First-principles data

r²SCAN+rVV10 predicts that the Ru(0001)/HfSiO4(100) interface (remark: this method failed a lab check: a work of adhesion's change between two substrates) has a work of separation of 1.26 J/m², a work of adhesion (at most twice the metal's surface energy) of 1.26 J/m² and a contact angle of 128 degrees.
r²SCAN+rVV10 predicts that Fm-3m HfN(100) on I41/amd ScVO4(110) (remark: this method failed a lab check: work of separation) has a work of separation of 2.40 J/m².
r²SCAN+rVV10 gives a film of tetragonal Sn(100) on cubic AcH2(110) a work of separation of 1.21 J/m², a shortest distance across of 3.20 Å and a contact potential of 2.28 eV.
r²SCAN+rVV10 gives P63/mmc Ti2AlC(0001) on Pnma Ni2Si(001) a work of separation of 4.50 J/m², a shortest distance across of 2.26 Å and a contact potential of 0.06 eV.
r²SCAN+rVV10 predicts that a film of hexagonal Nd(0001) on pyrite-type PdSb2(110) has a work of separation of 3.03 J/m², a shortest distance across of 2.96 Å and a contact potential of -1.33 eV.
r²SCAN+rVV10 predicts that a film of α-Mg3Sb2(0001) on antifluorite K2Te(111) has a work of separation of 0.61 J/m², a shortest distance across of 2.82 Å and an interface dipole of 1.40 eV.
r²SCAN+rVV10 gives W(110) on TaN-ended Ta2N(10−11) (ε-Fe2N structure) a work of separation of 3.83 J/m², a work of adhesion (at most twice the metal's surface energy) of 3.83 J/m², a contact angle of 91 degrees and a spacing of 1.59 Å.
r²SCAN+rVV10 predicts that a film of tetragonal CdGeAs2(100) on tetragonal CdSnP2(100), coincidence cell 3 has a work of separation of 1.67 J/m², a shortest distance across of 2.35 Å and an interface dipole of -0.06 eV.